DFT results

Ni(iPr-amd)2 adsorbed on Ni-terminated δ-Ni2Si(100) (axes b < a < c), iPr-amd: N,N'-diisopropylacetamidinate
functional: r2SCAN+rVV10//rev-vdW-DF2
remark: the same calculation in rev-vdW-DF2 missed its lab check
adsorbate binding energy (negative = attractive): -3.63 eV
E_form using solid Ni and CH4, NH3 and H2 gases as references: 13.21 eV

the reaction Ru(chd)(CO)2* → Ru(chd)(CO)* + CO* on Ru(0001), chd: 1,3-cyclohexadiene
functional: rev-vdW-DF2
Ru-C bond length in the transition state (breaking bond): 2.22 Å
ν‡ (magnitude of the imaginary frequency, fixed slab): 38 cm⁻¹
net Bader charge of the adsorbate at the transition state: -0.42 e
zero-point energy contribution to the forward activation barrier: -0.03 eV